At the r2SCAN+rVV10 level, V(110) bonded to CaF2(110) (fluorite structure) shows an interfacial separation of 2.29 angstrom.
At the r2SCAN+rVV10 level, Ti(0001) bonded to LiYF4(101) (scheelite structure) shows an interfacial separation of 1.47 angstrom.
According to r2SCAN+rVV10, W(110) bonded to BeAl2O4(100) (olivine structure) has an interfacial separation of 2.10 angstrom.
According to r2SCAN+rVV10, Ta(110) on HfO2(001) (baddeleyite structure) has an interfacial separation of 1.43 angstrom.
At the r2SCAN+rVV10 level, Co(0001) bonded to ZnGa2O4(001) (spinel structure) shows an interfacial separation of 1.74 angstrom.
At the r2SCAN+rVV10 level, Cd(0001) bonded to La-terminated La2SiO5(010) (X1 oxyorthosilicate structure) shows an interfacial separation of 2.68 angstrom.
According to r2SCAN+rVV10, Os(0001) bonded to LiTaO3(10−10) (lithium niobate structure) has an interfacial separation of 2.13 angstrom.
According to r2SCAN+rVV10, Ni(001) bonded to MgO(110) (rock salt structure) has an interfacial separation of 2.08 angstrom.
According to r2SCAN+rVV10, V(110) bonded to TiO2-terminated SrTiO3(001) (cubic perovskite structure) has an interfacial separation of 1.25 angstrom.
According to r2SCAN+rVV10, Mo(110) on Al2O3(01−12) (corundum structure) has an interfacial separation of 2.04 angstrom.
According to r2SCAN+rVV10, Ta(110) bonded to Sr2TiO4(001) (K2NiF4 structure) has an interfacial separation of 2.31 angstrom.
At the r2SCAN+rVV10 level, Hf(0001) bonded to HfO2(001) (baddeleyite structure) shows an interfacial separation of 1.01 angstrom.
According to r2SCAN+rVV10, V(110) bonded to TiO2(100) (rutile structure) has an interfacial separation of 1.24 angstrom.
According to r2SCAN+rVV10, Ta(110) on Sr-ended SrHfO3(101) (orthorhombic perovskite structure) has an interfacial separation of 2.44 angstrom.
At the r2SCAN+rVV10 level, Ta(110) bonded to CaF2(111) (fluorite structure) shows an interfacial separation of 2.31 angstrom.
According to r2SCAN+rVV10, Pt3Sn(111) bonded to WO3(−101) (monoclinic tungsten trioxide structure) has an interfacial separation of 2.17 angstrom.